harmonic transition-state theory on optB88-vdW//rev-vdW-DF2 gives Al(CH3)3Cl* → Al(CH3)2Cl* + CH3* on Al-terminated RuAl(100) (remark: the same calculation in rev-vdW-DF2 missed its lab check on barriers; an adsorbate has partly split; only an estimate, as no saddle converged) a log10 of the forward rate constant in s⁻¹ (200 °C) of 9.4, a log10 of the forward rate constant in s⁻¹ (300 °C) of 10.1 and a log10 of the forward rate constant in s⁻¹ (400 °C) of 10.5. r2SCAN with a full core hole predicts that an O atom (neighbours Ga at 1.86 Å (which has 4 O), Zn at 1.91 Å (4 O), Zn at 2.10 Å (5 O), Ga at 2.29 Å (5 O); 2.37 Å from the defect) at an O vacancy (charge +2; the missing O was bonded to 2 In, 1 Ga and 1 Zn; nearest metals Ga at 2.2 Å, Zn at 2.4 Å, In at 2.4 Å, In at 3.0 Å and Zn at 3.4 Å) in InGaZnO4 with an amorphous structure (1 eV broadening, energies calibrated against the measured ZnO peak) (remark: not checked against measurements; a learned potential made the glass) has a peak cross-section of the O K-edge absorption (1st of 3 peaks) of 1.16 Mb, a peak cross-section of the O K-edge absorption (2nd of 3 peaks) of 0.63 Mb and a peak cross-section of the O K-edge absorption (3rd of 3 peaks) of 0.67 Mb. PBEsol ΔSCF on r2SCAN geometries predicts that the point defect Li_i in zinc blende GaAs (charge +1, atom: Ga with 4 As at 2.44 to 2.50 Å and 1 Li at 2.89 Å, 2.9 Å from the defect) (remark: such values missed their lab check, which had only other elements; one k-point can split like atoms by about 0.3 eV) has a core-level Ga 2p binding-energy shift (relative to the perfect crystal) of 0.30 eV. r2SCAN+SOC + Boltzmann transport predicts that A15 Mo3Ge [Pm-3n] (remark: the same calculation in r2SCAN missed its lab check) has a phonon-limited resistivity at 295 K of 15.5 μΩ cm, a phonon-limited resistivity at 373 K of 20.1 μΩ cm and a phonon-limited resistivity at 673 K of 37.2 μΩ cm. harmonic transition-state theory on r2SCAN+rVV10//rev-vdW-DF2 predicts that *BCl2 → *BCl + *Cl over Co(0001) (remark: the same calculation in rev-vdW-DF2 missed its lab check on barriers; the saddle has no imaginary mode on a rigid slab; the saddle is mainly another motion than the bond's breaking) has a log10 of the forward rate constant in s⁻¹ (200 °C) of 12.4, a log10 of the forward rate constant in s⁻¹ (300 °C) of 12.4, a log10 of the forward rate constant in s⁻¹ (400 °C) of 12.3 and a log10 of the backward rate constant in s⁻¹ (300 °C, per site at unit coverages) of 4.2. r2SCAN+rVV10 gives a bilayer of α-In2Se3 (fourfold side down) sliding from AbBcA BaAcB to AbBcA CbBaC stacking (stacking sequence read from the bottom up, capital letters denote anions) (remark: not checked against measurements) a magnitude of the electrostatic potential step across a lone α-In2Se3 layer on this lattice of 1.364 V. rev-vdW-DF2 predicts that the band of the antisymmetric Si-Cl stretch of Cl bonded to Si (mixed with the skeletal bend at Si bonded to C, two Cl and O; one mode per cell) at the reacting site after the step O-H* + Si(nPr)Cl3 → O-Si(nPr)Cl2* + HCl on a-SiO2 with 4.1 surface OH sites per nm² (A_cell = 1.5 nm²) (remark: not checked against measurements; one small patch, and a learned potential made the glass; the product may have lower forms) has an infrared intensity (per cell, field normal to the surface) of 51 km/mol. harmonic transition-state theory on rev-vdW-DF2 gives the reaction CCN* → C2* + N* on Ru(10-15) (remark: this method missed its lab check on barriers) a log10 of the forward rate constant in s⁻¹ (200 °C) of -2.3, a log10 of the forward rate constant in s⁻¹ (300 °C) of 0.3, a log10 of the forward rate constant in s⁻¹ (400 °C) of 2.2 and a log10 of the backward rate constant in s⁻¹ (300 °C, per site at unit coverages) of -8.0. r2SCAN+rVV10 gives the removal of one surface atom as H2O(g) on rearranged hydroxylated h-La2O3(0001) (OH-terminated) + 1.7 adsorbed HF/nm² (A = 1.20 nm² per surface cell) (remark: not checked against measurements; a rebuilt layer, which a real surface needn't reach; an upper bound) a removal energy (at the easiest site found, with any ligands taken from the surface) of 1.16 eV. r²SCAN predicts that an In atom (with a share of the trapped electrons; neighbours O at 2.18, 2.25, 2.25 and 2.26 Å; nearest metal In at 3.08 Å; 1.91 Å from the defect) at an O vacancy holding one H (charge -1; as H on metal; the missing O was bonded to 3 In; nearest metals In at 1.8 Å, In at 1.9 Å, In at 2.2 Å, In at 3.5 Å and In at 3.5 Å) in amorphous In2O3 (remark: a learned potential made the glass; it may ionize in a larger cell; metals trap two of the electrons, and in HSE06 such forms are almost never as stable as charge +1) has a gain of s electrons in the atom's sphere (relative to the same atom without the defect) of 0.17. PBEsol on r2SCAN geometries predicts that a primary O recoil in HfO2 (monoclinic baddeleyite structure, axes a < b < c, β = 99°, bonded to 3 Hf, 192-atom cell at 0 K, kicked about 3° off the line of one of its bonds, towards that neighbour, 3° from pointing at a bonded neighbour, 68° from the c axis, on a line that passes 0.1 Å from the Hf atom 2.0 Å ahead, one trajectory after a recoil of 35.7 eV) (remark: not checked against measurements; the pseudopotentials are a few % off in the closest collision) has a potential energy over the perfect crystal's (at the trajectory's highest frame) of 32.54 eV. r2SCAN+rVV10 predicts that a free-standing (110) film of 8 cation layers cut from monoclinic (P21/c) ZrO2 (with 1 × (O replaced by 2 F) on each face per 39 Å² cell) (remark: not checked against measurements) has a surface energy (mean of both faces, relative to the crystal and free HF and H2O at 0 K) of 0.5 J/m2, an energy relative to the bulk monoclinic (P21/c) phase and free HF and H2O at 0 K of 159.6 meV per cation, an energy change from the bare film (per O replaced by 2 F, taking up HF and giving off H2O, negative if favorable) of -2.840 eV, a magnitude of the difference between its faces' vacuum levels of 0.00 eV and a change in ionisation energy from the bare film (from the bulk band edge, mean of both faces) of 2.24 eV. HSE06 (relaxed in HSE06) predicts that a N2_i molecule in a-In-Ga-Zn-O at an In:Ga:Zn atomic ratio of 3:2:1 (avg. of sites next to voids, E_C − E_F = 0, ref. N2(g)) (remark: a learned potential made the glass; not checked against measurements; without dispersion) has a formation energy (charge 0) of 1.55 eV. rev-vdW-DF2 predicts that atomic N adsorbed on Si-terminated C49-TiSi2(021) (axes a < c < b) has a net Bader charge on the adsorbate of -2.10 e, a work function change on adsorption (one adsorbate per 1.36 nm²) of -0.09 eV and a highest harmonic wavenumber of the adsorbate of 821 cm-1. ωB97M-V//ωB97X-D3(BJ) gives the gas-phase dissociative electron attachment e⁻ + SiH(SH) → SiH + SH⁻ (remark: not checked against measurements) a thermochemical threshold energy at 0 K of 1.60 eV. transition-state theory with Eckart tunneling on ωB97M-V//ωB97X-D3(BJ) predicts that the gas-phase insertion MoH2Cp2 + SiH2 → MoH(SiH3)Cp2 (remark: this method missed its lab check on rates; in ωB97M-V at 300 °C it's limited by collisions, so only an upper bound; overstated, as the saddle lies below the reactants; may be far slower at low pressure) has a log10 of the reaction probability per collision (100 °C, high-pressure limit) of 0.0, a log10 of the reaction probability per collision (200 °C, high-pressure limit) of 0.0, a log10 of the reaction probability per collision (300 °C, high-pressure limit) of -0.1 and a log10 of the reaction probability per collision (400 °C, high-pressure limit) of -0.4. r2SCAN+rVV10 predicts that a shorted metal-ferroelectric-metal structure of Pca2_1 Hf0.5Zr0.5O2(001) with Mo(110) as top and bottom electrodes (8 cation planes, ordered cation sublattice, film's in-plane lattice imposed on bcc Mo, abrupt monodomain model, top interface with Al on all outermost cation sites and a deficit of 1/2 O per such site, P (from cubic fluorite) pointing toward the bottom interface) (remark: the same calculation in HSE06 missed its lab check) has an electron barrier (interface that the polarization points away from) of 2.69 eV, an electron barrier (interface that the polarization points toward) of 1.47 eV, a hole barrier (interface that the polarization points away from) of 1.91 eV and a hole barrier (interface that the polarization points toward) of 3.13 eV. r2SCAN-D4//ωB97X-D3(BJ) predicts that Cl atom loss from gaseous NbF2Cl3 to form NbF2Cl2 (remark: not checked against measurements) has a bond dissociation energy at 0 K of 3.50 eV. r2SCAN ΔSCF predicts that an O atom (neighbours Ga at 1.81 Å (which has 3 O), Ga at 1.88 Å (5 O), In at 2.12 Å (5 O); 2.1 Å from the defect) at an O vacancy holding one H (charge -1; as H on metal; the missing O was bonded to 1 In, 2 Ga and 1 Zn; nearest metals Ga at 1.3 Å, In at 1.7 Å, Zn at 2.7 Å, Ga at 3.1 Å and Zn at 3.3 Å) in amorphous In-Ga-Zn-O (In:Ga:Zn = 2:1:3) (remark: not checked against measurements; a learned potential made the glass; metals trap two of the electrons, and in HSE06 such forms are almost never as stable as charge +1; without the cell's charged background, about 0.2 eV higher per unit of positive charge) has a core-level O 1s binding-energy shift (relative to its element's mean in the defect-free film) of -0.18 eV. ωB97M-V/SMD//B3LYP-D4 predicts that the first transition state in the aqueous cleavage of the Si-O bond of SiF2-O in the ring SiF2O(SiH2O)2 (a cluster model of strained SiO2) by water (3 further explicit waters, in pure water, associative path; at this point: Si-O forms) has a Si-O Wiberg bond order (bond to the leaving group) of 0.70, an intrinsic atomic orbital charge on the central Si of 2.01 e, an intrinsic atomic orbital charge on the leaving O of -1.01 e and a Si-O Wiberg bond order (forming bond) of 0.22. rev-vdW-DF2//r2SCAN+rVV10 gives the reaction Ga* + WF6(g) → [1 W in Ga's place, with 3 F adsorbed]* + GaF3(g) at a top Ga atom (originally bonded to 3 O) on clean β-Ga2O3(010) (A = 1.37 nm² per surface cell) (remark: not checked against measurements; the surface is metastable, as it has a lower form) a reaction energy of the conversion of -2.75 eV. harmonic transition-state theory on optB88-vdW//rev-vdW-DF2 predicts that *CHCHCCHCHO → *CHCHCCHCO + *H over Cu(111) (remark: the same calculation in rev-vdW-DF2 missed its lab check on barriers) has a log10 of the forward rate constant in s⁻¹ (200 °C) of 5.3, a log10 of the forward rate constant in s⁻¹ (300 °C) of 6.7, a log10 of the forward rate constant in s⁻¹ (400 °C) of 7.8 and a log10 of the backward rate constant in s⁻¹ (300 °C, per site at unit coverages) of 10.1. r²SCAN predicts that magnesium- and silicon-codoped wurtzite AlN, with 16.7% and 16.7% of cation sites occupied, respectively (film orientation (0001), -3% biaxial strain, Al32Mg8Si8N48 simulation cell, one quasi-random structure) (remark: not checked against measurements) has a longitudinal sound speed along c at open circuit of 11.39 km/s. r2SCAN+rVV10 gives perovskite SrTiO3 with 1 In for Ti and 1 Nb for Ti in 4 formula units (lowest arrangement found, stress-free, space group P1) (remark: not checked against measurements) an effective coordination number of Ti of 5.6, a largest displacement of Ti from its ideal site of 0.12 Å, a mean bond length of In of 2.125 Å, a shortest bond of In of 2.119 Å, an effective coordination number of In of 6 and a largest displacement of In from its ideal site of 0.03 Å.